| Crystal | Space group | Method | Result |
|---|---|---|---|
| ordered Ta0.5Nb0.5N | P-6m2 | a learned potential, quasi-harmonic to first order, on a structure that the potential relaxed and DFT didn't | MLIP-predicted CLTE at T = 300 K, averaged over the three axes 4.2 ppm/°C; linear thermal expansivity α averaged over 300–1000 K with a machine-learned force field 5.3 ppm/°C; MLIP-predicted mode-averaged Gruneisen parameter at T = 300 K 1.52; constant-volume temperature derivative of pressure at 300 K from a machine-learned force field 4.31 MPa/K; linear thermal expansion coefficient along the a axis at 300 K from a machine-learning potential 4.5 ppm/°C; b-axis CTE at 300 K (ML potential) 4.5 ppm/°C |
| K6CaCl8 | Fm-3m | r²SCAN | V/N 33 A^3/atom |